Simulation summary

r2SCAN run on SnHgBi4Te8, two-dimensional crystal finished: mean electron effective mass = 0.11 electron masses
PBEsol+U run on CdZn5S6 (space group #156), at 1.5 GPa finished: mean electron effective mass = 0.18 electron masses
PBE run on YScSi2O7 (space group #5), +0.5% biaxial strain in the (001) plane finished: volume = 13 Å³ per atom
PBE run on MnBiGaTe4, two-dimensional crystal, on the lattice of MnBiInTe4 finished: density of states within about 0.2 eV of the Fermi level = 0.413 states/eV per atom, spin polarisation near the Fermi level = 21.97 %, largest spin moment on one atom = 4.062 μB
HSE06 run on NiO, two-dimensional crystal, -2% biaxial strain in its plane (remark: doubtful: the cells may be in different spin or electronic states, so their differences needn't come from the stated change) finished: net magnetic moment = 0.0 μB per atom
r2SCAN run on Li3VO4 (space group #62), +3% uniaxial strain along [001] finished: energy relative to the unstrained cell = 1.929 meV/atom, uniaxial stress, positive in tension = 2.137 GPa
PBEsol run on SnO, two-dimensional crystal (remark: doubtful) finished: hole mass (harmonic mean over directions) = 1.220 m_e
RPBE run on Rb3MnF6 (space group #139) (remark: doubtful: it includes the strain energy of another functional's geometry) finished: formation energy = -2.6 eV per atom
optB88-vdW run on RhPt (space group #123), -1.6% biaxial strain in the (110) plane finished: theoretical band gap = 0.0 eV
GFN1-xTB (tight binding) run on In2Ga2AlP5 (space group #5), C2 order finished: volume = 23 Å³ per atom
PBEsol run on In2PAs (space group P-4m2), +0.5% biaxial strain in the (001) plane finished: lattice constant a = 4.245 Å, lattice constant c = 5.936 Å, density = 5.210 g/cm³, mean distance to the nearest neighbour = 2.576 Å, shortest distance from In to its first shell of neighbours = 2.562 Å, longest distance from In to its first shell of neighbours = 2.618 Å
PBE run on CsRbCd2F6 (space group #225), -2% uniaxial strain along [111] finished: volume = 19 Å³ per atom
r2SCAN run on SnGeSiS6 (space group Cc) finished: shortest distance from Sn to its first shell of neighbours = 2.400 Å, longest distance from Sn to its first shell of neighbours = 2.446 Å
PBE run on Zn3Si2GeN6 (space group #157), +1.6% uniaxial strain along [11-20] finished: lattice constant a = 5.403 Å, lattice constant c = 5.284 Å, density = 5.031 g/cm³, mean distance to the nearest neighbour = 1.814 Å, shortest distance from Ge to its first shell of neighbours = 1.786 Å, longest distance from Ge to its first shell of neighbours = 1.786 Å
r2SCAN run on TiO2 (space group Fm-3m), on the lattice of ZrO2 finished: hole mass (harmonic mean over directions) = 0.567 m_e [measured: unstrained TiO2 (anatase, I41/amd): hole mass = 0.8 m_e (298 K)]
PBE run on Hf3Se5Te, two-dimensional crystal finished: lattice constant a = 6.588 Å, mean distance to the nearest neighbour = 2.705 Å, height between the outermost atoms = 3.410 Å, shortest distance from Se to its first shell of neighbours = 2.679 Å, longest distance from Se to its first shell of neighbours = 2.686 Å